Calculated properties

With r2SCAN meta-GGA, we obtain for monoclinic ordered AuBSe1.5S0.5 [C2, #5] an effective hole mass along a direction tilted 15° from the normal to the a–b plane of 0.50 m₀, a hole eff. mass (b direction) of 0.72 m₀ and a hole mass 15° off the a-axis of 1.1 m₀.
Calculations on CsNaAgF6 [C2] with r2SCAN meta-GGA yield a hole mass along an axis tilted 18° from [10−1] of 15 m₀ and a hole eff. mass (b direction) of 34 m₀.
Calculations on tetragonal KVCl2F [P4/mmm, #123] with r2SCAN+U yield an effective hole mass parallel to the ab plane of 10 m₀ and a c-axis hole effective mass of 7.5 m₀.
With r2SCAN+rVV10, we obtain for monoclinic Pa2SeCl8 [C2/m, #12] a hole eff. mass (b direction) of 8.9 m₀, a hole mass along an axis tilted 16° from [10−1] of 13 m₀ and a hole eff. mass (22° from bc-plane normal) of 36 m₀.
With r2SCAN+rVV10, we obtain for orthorhombic C2H2BrN3 [Pbca, #61] an a-axis hole effective mass of 2.5 m₀, a c-axis hole effective mass of 3.3 m₀ and a hole eff. mass (b direction) of 14 m₀.
With r2SCAN+rVV10, we obtain for orthorhombic BaCa2ZnSe4 [Cmcm, #63] a c-axis hole effective mass of 0.37 m₀, an a-axis hole effective mass of 1.6 m₀ and a hole eff. mass (b direction) of 1.7 m₀.
With r2SCAN+rVV10, we obtain for tetragonal Tl2HfI5Br [I4mm, #107] an effective hole mass parallel to the ab plane of 1.1 m₀ and a c-axis hole effective mass of 0.62 m₀.
With r2SCAN+U, we obtain for HfV2O6 [Cm] a hole mass along an axis tilted 16° from [101] of 13 m₀ and a hole eff. mass (b direction) of 18 m₀.
With r2SCAN+rVV10, we obtain for tetragonal CsK2Cd2Cl7 [I4/mmm, #139] an effective hole mass parallel to the ab plane of 1.6 m₀ and a c-axis hole effective mass of 11 m₀.
With r2SCAN meta-GGA, we obtain for triclinic BaAl2GeS6 [P1, #1] a hole mass along an axis tilted 5° from [111] of 1.2 m₀, a hole mass along an axis tilted 6° from [10−1] of 3.0 m₀ and a hole mass along an axis tilted 13° from [1−11] of 3.8 m₀.
Calculations on monoclinic YAl3N4 [Cm, #8] with r2SCAN meta-GGA yield a c-axis hole effective mass of 1.5 m₀ and a hole eff. mass (b direction) of 3.0 m₀.
Calculations on trigonal KSiBO4 [P31c, #159] with r2SCAN meta-GGA yield an effective hole mass parallel to the ab plane of 6.2 m₀ and a c-axis hole effective mass of 1.0 m₀.
Calculations on ScSeS [P-1] with r2SCAN meta-GGA yield a m_h* (13° from b) of 0.21 m₀, a hole eff. mass (29° from bc-plane normal) of 0.59 m₀ and an effective hole mass along a direction tilted 30° from the c axis of 4.4 m₀.
With r2SCAN+rVV10, we obtain for triclinic Ag(C6H6N4)(PF6) [P-1, #2] a hole mass 5° off the a-axis of 1.2 m₀ and a m_h* (17° from b) of 2.2 m₀.
With r2SCAN+rVV10, we obtain for monoclinic Bi3S4Cl [C2/m, #12] a hole eff. mass (b direction) of 0.23 m₀, an a-axis hole effective mass of 0.37 m₀ and an effective hole mass along the ab-plane normal of 1.2 m₀.
Calculations on tetragonal Tl4PbTe3 [I4/mcm, #140] with r2SCAN+rVV10 yield an effective hole mass parallel to the ab plane of 0.28 m₀ and a c-axis hole effective mass of 0.19 m₀.
Calculations on rhombohedral BiScS3 [R3c, #161] with r2SCAN meta-GGA yield an effective hole mass parallel to the ab plane of 1.1 m₀ and a c-axis hole effective mass of 0.98 m₀.
With r2SCAN meta-GGA, we obtain for orthorhombic Rb2Si3B2O10 [Fdd2, #43] a c-axis hole effective mass of 8.1 m₀, a hole eff. mass (b direction) of 12 m₀ and an a-axis hole effective mass of 17 m₀.
With r2SCAN+rVV10, we obtain for CsTbCdCl6 [P312] an effective hole mass parallel to the ab plane of 9.8 m₀ and a c-axis hole effective mass of 14 m₀.
With r2SCAN+rVV10, we obtain for triclinic C6H6As2Cl4N2 [P-1, #2] an effective mass of holes in the [10−1] direction of 1.9 m₀.
With r2SCAN meta-GGA, we obtain for tetragonal BaPr2FeS5 [I4/mcm, #140] an effective hole mass parallel to the ab plane of 4.0 m₀ and a c-axis hole effective mass of 3.3 m₀.
With r2SCAN+rVV10, we obtain for monoclinic C16H12N8PdPtS4 [C2/m, #12] an a-axis hole effective mass of 2.4 m₀, a hole eff. mass (b direction) of 25 m₀ and an effective hole mass along the ab-plane normal of 35 m₀.
With r2SCAN+rVV10, we obtain for triclinic C11H19N4O4P [P-1, #2] an effective hole mass along a direction tilted 14° from the normal to the a–b plane of 28 m₀.
With r2SCAN+rVV10, we obtain for C16H11F3O [P-1] a m_h* (12° from b*) of 15 m₀.